r²SCAN predicts that a film with its surfaces parallel to the (010) planes of cadmium germanium nitride (CdGeN<sub>2</sub>) (thickness t ≈ 14 Å (ordered-cell indices), Hg substitution at the outermost Cd sites) has an E<sub>vac</sub> − E<sub>VBM</sub> of 6.06 eV.
r2SCAN+SOC predicts that the (11-20) face of MgPbF<sub>6</sub> [R-3, No. 148] (8.0 Å thick layer) has an E<sub>vac</sub> − E<sub>VBM</sub> of 9.64 eV.
HSE predicts that a free-standing 2D crystal of tin(II) bromide (SnBr<sub>2</sub>) [P-3m1, No. 164] (1L) has an E<sub>vac</sub> − E<sub>VBM</sub> of 7.01 eV.
HSE06+D3 gives a sheet of YAsS4 [P-1] (2 layers) an E<sub>vac</sub> − E<sub>VBM</sub> of 7.28 eV.
DFT-LDA predicts that the (1 0 0) face of Ga<sub>3</sub>PAs<sub>2</sub> [C2, No. 5] (17.8 Å thick layer) has an E<sub>vac</sub> − E<sub>VBM</sub> of 5.20 eV.
HSEsol predicts that the (10-11) surface of SnGe [P63/mmc] (10.9 Å film, hydrogen-capped) (remark: doubtful: this k-mesh is coarse for a metal) has an E<sub>vac</sub> − E<sub>VBM</sub> of 4.74 eV.
r²SCAN gives the (100) surface of Ba2Cu2Cd2S5 [C2/m] (6.6 Å film) an E<sub>vac</sub> − E<sub>VBM</sub> of 3.41 eV.
HSE predicts that the (0 0 1) face of lanthanum diselenide (LaSe<sub>2</sub>) [P2<sub>1</sub>/c, No. 14] (4.2 Å thick layer) has an E<sub>vac</sub> − E<sub>VBM</sub> of 6.46 eV.
MS1 gives the (11-20) face of GaAl<sub>3</sub>As<sub>2</sub>Sb<sub>2</sub> [P3m1, No. 156] (10.4 Å thick layer) an E<sub>vac</sub> − E<sub>VBM</sub> of 5.14 eV.
r²SCAN predicts that the (1 0 1) face of BaZnTiSe<sub>4</sub> [P4/nbm, No. 125] (9.6 Å thick layer) has an E<sub>vac</sub> − E<sub>VBM</sub> of 5.35 eV.
HSE gives the (0 1 0) face of Tl<sub>2</sub>PdClBr<sub>3</sub> [Amm2, No. 38] (10.1 Å thick layer) an E<sub>vac</sub> − E<sub>VBM</sub> of 5.96 eV.
SCAN gives a free-standing 2D crystal of LuInI<sub>6</sub> [C2, No. 5] (2-layer slab) an E<sub>vac</sub> − E<sub>VBM</sub> of 6.73 eV.